Computed values

At the r²SCAN+rVV10 level, ordered Rb₀.₇₅Li₀.₂₅BeAs in #164 shows a modulus of rigidity (G) of 34 GPa and a Young's modulus E of 81 GPa.
At the DFT (r2SCAN) level, Ba2Pb2BiO8 in C2/m shows a V/N of 18.2 Å³/atom.
At the r²SCAN+U level, MnTiO₄ in #11 shows a V/N of 10.7 Å³/atom.
At the r²SCAN+rVV10 level, Cs₃TlV₂O₆F₂ in #8 (no spin) shows a V/N of 20.6 Å³/atom.
At the DFT (r2SCAN) level, NaAlS₂ in #166 shows a density of 2.66 g/cm3, a decomposition energy ΔEd (compound minus competing phases) of 41 meV/atom and a cohesive energy of 4.02 eV atom⁻¹.
According to hybrid DFT (HSE06), TlF3 in Fd-3m has a calculated E_gap of 3.50 eV.
According to DFT (r2SCAN), RbHg2 in P63/mmc (no spin) has a calculated E_gap of 0.00 eV.
At the DFT (r2SCAN) level, GdHgIn₆ in #225 shows a ΔHf of -0.22 eV atom⁻¹.
At the DFT (r2SCAN) level, Gd₂Hf₅B₁₀C₃ in #65 shows a density of 10.20 g/cm3, a decomposition energy ΔEd (compound minus competing phases) of 116 meV/atom, a cohesive energy of 7.03 eV atom⁻¹ and a N(EF) of 0.28 per eV per atom.
According to HSE06+D3, ScSI in #59 has a ΔHf of -1.87 eV atom⁻¹.
At the DFT (r2SCAN) level, TlCu(SO₄)₂ in #147 shows a density of 4.67 g/cm3, a decomposition energy ΔEd (compound minus competing phases) of 43 meV/atom and a cohesive energy of 4.11 eV atom⁻¹.
At the DFT-PBE level, CaSO4 in P6422 shows a density of 2.47 g/cm3, a decomposition energy ΔEd (compound minus competing phases) of -206 meV/atom and a cohesive energy of 5.09 eV atom⁻¹. Experiment gives it a density of 2.61 g/cm³ (γ). Experiment gives CaSO4 (Cmcm) a cohesive energy of 2887.8 kJ/mol (298 K, standard enthalpy of atomisation).
According to hybrid DFT (HSE06), Li₅Fe₄O₉ in #12 has an Eg (HSE06) of 2.11 eV.
According to r²SCAN+rVV10, RbNaPtTe₂ in #59 has a ΔHf of -0.84 eV atom⁻¹.
At the DFT (r2SCAN) level, ordered Ba₀.₅Sr₀.₅Be₂P₂ in #12 shows a calculated E_gap of 0.70 eV.
According to hybrid DFT (HSE06), Y(OH)S in #11 has a calculated E_gap of 3.66 eV.
At the DFT (r2SCAN) level, ReAlSi in P4/mmm shows a bulk elastic modulus of 228 GPa.
At the r²SCAN+D4 level, ordered CI₆.₅Cl₂.₅ in #1 shows a magnetization M of 0.00 μ_B/atom.
According to r²SCAN+U, CsFeF4 in P4/nmm has a V/N of 16.7 Å³/atom.
At the r²SCAN+rVV10 level, RbFeF₃ in #123 shows a magnetization M of 0.00 μ_B/atom. Measurements on RbFeF3 (phase not stated) find a saturation moment per atom of 0.103 μB (1.46 K, weak spontaneous moment).
At the DFT (r2SCAN) level, SnReF₆ in #148 shows a magnetization M of 0.00 μ_B/atom.
According to r²SCAN0, rock-salt LiBr has a calculated smallest direct gap of 7.47 eV, a density of 3.53 g/cm3 and a decomposition energy ΔEd (compound minus competing phases) of 7 meV/atom. In experiments on it, the band gap is 7.6 eV (NaCl structure) and the density is 3.464 g/cm³ (NaCl structure).
At the r²SCAN+rVV10 level, YCuS₂ in #166 shows a density of 4.79 g/cm3, a decomposition energy ΔEd (compound minus competing phases) of 171 meV/atom and a cohesive energy of 5.11 eV atom⁻¹.
At the r²SCAN+rVV10 level, BiBeCl₅ in #62 shows a density of 3.38 g/cm3, a decomposition energy ΔEd (compound minus competing phases) of 71 meV/atom and a cohesive energy of 3.21 eV atom⁻¹.